Formula; Symmetry; Theory; Remark; Highest Γ-point phonon frequency [cm-1]
RbCoBiCl6; P312; SevenNet-0 (machine-learned potential); without LO-TO splitting; 243
SrCa8Pd6; R-3; PET-OMat-S (machine-learned potential); without LO-TO splitting; 212